Computed values

Within HISS, a C dangling bond (backed by three Si, a C adatom over a second-layer C) near the interface of SiO2 on the polar faces of 4H-SiC (0.4 Å into the amorphous SiO2 from interface 1, the Si face, (0001), of 4H-SiC against SiO2) (remark: one site in one model; the same calculation in HSE06 missed its lab check) is found to have a trap energy ET − EV for the +1/0 transition, with EV of 4H-SiC of 2.84 eV.